Computed values

crystal, space group, system, method, remark, result
TaW6Al, P4/mmm, "neutral W vacancy (site 1 of 3), 32-atom cell", PBEsol, -, density of states N(E) averaged over approximately EF ± 0.4 eV 0.710 states/eV per atom
Sn₂PtS₆, "R3̄, rhombohedral", "two-dimensional structure, 1 layer", HSE06+D3, -, computed energy gap 3.09 eV
Pd₇AuAl₈, "Cm, monoclinic", -, PET-OMat-S (machine-learned potential), -, VRH shear modulus G 34.12 GPa; Young's modulus E in the Hill approximation 93.09 GPa; highest Γ-point phonon frequency of the simulation cell 338.4 cm-1; Voigt-Reuss-Hill Poisson ratio ν_VRH 0.364; longitudinal sound speed in the polycrystalline material 4.597 km/s; isotropic aggregate VS 2.124 km/s
AlB2-type YB2, P6/mmm, "F substituting for B, 1 in 36", r2SCAN+SOC, -, substitution energy -1.30 eV
Ra₂ScCuO₄, "P4/mmm, tetragonal", "Ti-on-Sc substitution (Ti_{Sc}), 1 in 4", PBEsol, -, substitution energy 1.57 eV
GeBiSbTe₄, "C2/m, monoclinic", "two-dimensional structure, 2 layers", rev-vdW-DF2, -, electron band mass 0.09 m_e
RbHI₂, "I4/mcm, tetragonal", -, HSE06, -, V/N 39.5 Å^3/atom
TiV₂, "I4/mmm, tetragonal", "(110) face, 10.7 Å film", MEAM (force field), -, specific surface energy 2.77 J/m2
AgHg₂GaSeS₃, "Cm, monoclinic", -, HSE06, -, electron band mass 0.10 m_e
AlBN₂, "R3m, rhombohedral", "(112̄0) face, 7.1 Å film", vdW-DF-cx, -, electron affinity (EA) 2.92 eV
K₂CaSnO₄, "P2/m, monoclinic", "neutral vacant K site (Va_{K}) (site 1 of 2), 32-atom cell, from the pure elements", r2SCAN+D3(BJ)-ATM, -, ΔEf 3.48 eV
Ca2ZnO3, Cmc21, "(110) surface, 11.2 Å film", HSE12s, "doubtful: the cells may differ in a second way, such as a distortion that only some of them made, so their differences needn't come from the stated change", electron affinity (EA) 1.33 eV